Ca2SiCO6 (R32) | SevenNet-l3i5+D3(BJ) (machine-learned potential) | formation energy per atom -2.54 eV/atom
W3HfC4 (P-43m) | PBE | formation energy per atom 0.22 eV/atom